| formula | system | method | remark | result |
|---|---|---|---|---|
| 180° domain wall on the (11-20) plane in wurtzite Al0.750In0.250N | armchair inversion domain boundary, single random configuration of 240 sites | r2SCAN+rVV10 | - | a-axis lattice constant of the single-domain state 3.206 Å; cell length c (monodomain) 5.170 Å |
| a-In–Ga–Zn–O with cation ratio In:Ga:Zn = 2:1:2 | In atom (with a share of the trapped electrons; neighbours O at 2.14, 2.18, 2.33 and 2.60 Å; nearest metal In at 2.81 Å; 4.12 Å from the defect) at interstitial H (charge -1; as a hydroxyl; nearest metals Zn at 2.3 Å, Zn at 2.4 Å, In at 2.5 Å, In at 2.7 Å and In at 3.3 Å) | LAK ΔSCF on r2SCAN geometries | not checked against measurements; a learned potential made the glass; metals trap two of the electrons, and in HSE06 such forms are almost never as stable as charge +1; includes a lasting rearrangement of the glass; without the cell's charged background, about 0.2 eV higher per unit of positive charge | In 3d core-level binding energy shift relative to the In average in the defect-free film -0.18 eV |